We ran v2-sregTM on Fe4PtPd3 (C2/m) and found that its density of states N(E) averaged over approximately E_F ± 0.2 eV is 0.605 states/eV per atom, its electron spin polarization in an energy window around E_F is -52.51 % and its highest spin moment of any atom is 2.971 Bohr magnetons.
We ran r²SCAN+D3(BJ) on Li2TeCl6 (P-31m) (+3% uniaxial strain along [1-100]) and found that its volume per atom is 23.2 Å³ per atom.